DFT results

crystal & system & theory & effective number of nearest neighbors of C & mean bond length around C [Å] \\
\hline
layered hexagonal (held flat) AlN with C on 4.17% of the anion sites and O on 4.17% of the anion sites & Al₄₈C₂N₄₄O₂ periodic cell, no epitaxial constraint, relaxed lattice & r2SCAN+rVV10 & 4.9 & 1.943 \\